Calculated properties

Within PBEsol, trigonal calcium silver sulfide (CaAg2S2) (space group P-3m1) is found to have a lowest optical phonon at the zone centre (negative if imaginary) of 78.41 cm⁻¹.
Within PET-MAD-S 1.6 (machine-learned potential), Ca3Mg2Al7 (space group C2/m) is found to have a lowest optical phonon at the zone centre (negative if imaginary) of 100.1 cm⁻¹.